Simulation summary

K2AcSbSe4 in P2/m, No. 10 by BLYP => ΔE_f -1.31 eV per atom